| Formula | Space group | Case | Method | Remark | Result |
|---|---|---|---|---|---|
| Y2ScIrW2O12 | P21 | (103) surface, on: cation | r2SCAN | - | adsorption energy of H2O on a metal or metalloid ion -1.81 eV; adsorption energy of NH3 on a metal or metalloid ion -2.32 eV; adsorption energy of H2O on a metal or metalloid ion less that of NH3 0.52 eV |
| (001)-oriented WO$_3$ surface | I$\bar{4}$2d | on: cation | r2SCAN | - | adsorption energy of H2O on a metal or metalloid ion -1.49 eV; adsorption energy of H2O on a metal or metalloid ion less that of NH3 0.36 eV |
| Hf5W3O19 | C2 | (100) surface | r2SCAN | with the H2O split | adsorption energy of H2O on a metal or metalloid ion -1.52 eV; adsorption energy of H2O on a metal or metalloid ion less that of NH3 0.22 eV |
| (01$\bar{1}$2)-oriented ScTiO$_3$ surface | R$\bar{3}$ | - | r2SCAN+U | - | adsorption energy of H2O on a metal or metalloid ion -1.28 eV; adsorption energy of NH3 on a metal or metalloid ion -1.20 eV; adsorption energy of H2O on a metal or metalloid ion less that of NH3 -0.08 eV |